First-principles data

[ωB97M-V/SMD//B3LYP-D4] the first transition state in the aqueous cleavage of the Ga-P bond of Ga(OH)2(H2O)-PH2 (a cluster model of GaP) by acid hydrolysis with H3O⁺, 6 further explicit waters, etchant at 1 mol/L, hydrolysis; at this point: 2 H transfers: Wiberg bond index of the Ga–P bond to the leaving group = 0.82, IAO charge on the central Ga atom = 1.18 e, intrinsic atomic orbital (IAO) charge of the departing phosphorus = 0.05 e